{"compound": "LaCuS3 (lanthanum copper sulfide)", "space_group": "P21", "method": "r2SCAN meta-GGA", "mass per unit volume [g/cm^3]": 4.63, "E_hull (compound itself excluded from the hull) [meV per atom]": 107, "cohesive energy E_c [eV/atom]": 4.64}
{"compound": "BiCu3Se4 (bismuth copper selenide)", "space_group": "I-42m", "method": "r2SCAN meta-GGA", "mass per unit volume [g/cm^3]": 6.37, "E_hull (compound itself excluded from the hull) [meV per atom]": 38, "cohesive energy E_c [eV/atom]": 3.24, "D(E_F) [per eV per atom]": 0.56}
{"compound": "ZnCu2SiTeSe3", "space_group": "Cm", "method": "r2SCAN+rVV10", "mass per unit volume [g/cm^3]": 5.49, "E_hull (compound itself excluded from the hull) [meV per atom]": 27, "cohesive energy E_c [eV/atom]": 3.55}
{"compound": "Cu2CdIn2Se5 (copper cadmium indium selenide)", "space_group": "Cm", "method": "r2SCAN meta-GGA", "mass per unit volume [g/cm^3]": 5.65, "E_hull (compound itself excluded from the hull) [meV per atom]": 12, "cohesive energy E_c [eV/atom]": 3.22}